- MgPd5Zn2 (space group I4/mmm), Zn_{Mg}^{×} center, cell size N_atoms = 32: DFT-HSE06 density of states N(E) averaged over approximately E_F ± 0.4 eV 0.164 states/eV per atom